{"compound": "diamond cubic Si", "space_group": "Fd-3m", "system": "Be on Si's site, charge -1, spin 1/2, about Cs symmetry, nucleus: Si with 1 Be at 2.33 Å and 3 Si at 2.35 to 2.36 Å, with the most spin", "method": "hybrid DFT (HSE06)", "remark": "probably depends on the cell's size; the isotropic part lacks core polarization", "principal ²⁹Si hyperfine value (smallest in size) [MHz]": -68.1, "principal ²⁹Si hyperfine value (middle in size) [MHz]": -68.5, "principal ²⁹Si hyperfine value (largest in size) [MHz]": -153}
{"compound": "beta-silicon nitride", "system": "Si-site Ag, charge -2, spin 1/2, about Cs symmetry, nucleus: Si with 4 N at 1.67 to 1.74 Å, 3.06 Å from the atom with the most spin", "method": "hybrid DFT (HSE06)", "remark": "the isotropic part lacks core polarization", "principal ²⁹Si hyperfine value (smallest in size) [MHz]": 2.46, "principal ²⁹Si hyperfine value (middle in size) [MHz]": 8.18, "principal ²⁹Si hyperfine value (largest in size) [MHz]": 8.60}
{"compound": "4H-SiC", "space_group": "P63mc", "system": "Os on Si's site, 4H polytype, charge +2, spin 1, on the quasi-cubic site of Si, about C3v symmetry, nucleus: Si with 4 C at 1.87 to 1.94 Å, 3.16 Å from the atom with the most spin, mean of 9 alike", "method": "hybrid DFT (HSE06)", "remark": "the isotropic part lacks core polarization", "principal ²⁹Si hyperfine value (smallest in size) [MHz]": -13.8, "principal ²⁹Si hyperfine value (middle in size) [MHz]": -14.0, "principal ²⁹Si hyperfine value (largest in size) [MHz]": -22.2}
{"compound": "cubic boron nitride (BN)", "space_group": "F-43m", "system": "B-site Si neighboring N-site O, charge +1, spin 1/2, about Cs symmetry, nucleus: Si with 1 O at 1.66 Å and 3 N at 1.69 to 1.75 Å, part of the defect, 2.54 Å from the atom with the most spin", "method": "hybrid DFT (HSE06)", "remark": "this charge is never the stable one; the isotropic part lacks core polarization", "principal ²⁹Si hyperfine value (smallest in size) [MHz]": -100, "principal ²⁹Si hyperfine value (middle in size) [MHz]": -101, "principal ²⁹Si hyperfine value (largest in size) [MHz]": -158}
{"compound": "α-quartz silica", "space_group": "P3221", "system": "Si-site Hf neighboring Si-site Ge, charge -1, spin 1/2, about C1 symmetry, nucleus: Si with 4 O at 1.59 to 1.63 Å, 3.08 Å from the atom with the most spin", "method": "hybrid DFT (HSE06)", "remark": "a lower, rearranged state exists; the isotropic part lacks core polarization", "principal ²⁹Si hyperfine value (smallest in size) [MHz]": -9.11, "principal ²⁹Si hyperfine value (middle in size) [MHz]": -9.57, "principal ²⁹Si hyperfine value (largest in size) [MHz]": -11.7}
{"compound": "zircon-type hafnium silicate", "system": "antisite Si on the Hf sublattice neighboring antisite Si on the Hf sublattice, charge +2, spin 1, about C1 symmetry, nucleus: Si with 4 O at 1.60 to 1.71 Å, part of the defect, 7.06 Å from the atom with the most spin", "method": "hybrid DFT (HSE06)", "remark": "the isotropic part lacks core polarization", "principal ²⁹Si hyperfine value (smallest in size) [MHz]": 0.04, "principal ²⁹Si hyperfine value (middle in size) [MHz]": 0.07, "principal ²⁹Si hyperfine value (largest in size) [MHz]": -0.11}
{"compound": "Si2N2O", "space_group": "Cmc21", "system": "F on O's site next to N on O's site, charge +1, spin 1/2, about Cs symmetry, nucleus: Si with 1 O at 1.62 Å and 3 N at 1.71 to 1.74 Å, 4.18 Å from the atom with the most spin, mean of 2 alike", "method": "hybrid DFT (HSE06)", "remark": "the isotropic part lacks core polarization", "principal ²⁹Si hyperfine value (smallest in size) [MHz]": -2.81, "principal ²⁹Si hyperfine value (middle in size) [MHz]": -2.99, "principal ²⁹Si hyperfine value (largest in size) [MHz]": -4.50}
{"compound": "zinc-blende Si0.5Ge0.5", "system": "Si-site Zn, an ordered alloy, charge -1, spin 1/2, about Cs symmetry, nucleus: Si with 4 Ge at 2.40 to 2.41 Å, 6.08 Å from the atom with the most spin", "method": "hybrid DFT (HSE06)", "remark": "probably depends on the cell's size; the isotropic part lacks core polarization", "principal ²⁹Si hyperfine value (smallest in size) [MHz]": -4.08, "principal ²⁹Si hyperfine value (middle in size) [MHz]": -4.22, "principal ²⁹Si hyperfine value (largest in size) [MHz]": -15.2}
{"compound": "monoclinic HfO2", "space_group": "P21/c", "system": "S on O's site next to Si on Hf's site, charge -1, spin 1/2, on the O site with 4 Hf at a mean 2.20 Å, about C1 symmetry, nucleus: Si with 3 O at 1.66 to 1.70 Å and 1 S at 2.26 Å, part of the defect and with the most spin", "method": "hybrid DFT (HSE06)", "remark": "this charge is never the stable one; the isotropic part lacks core polarization", "principal ²⁹Si hyperfine value (smallest in size) [MHz]": -1246, "principal ²⁹Si hyperfine value (middle in size) [MHz]": -1251, "principal ²⁹Si hyperfine value (largest in size) [MHz]": -1365}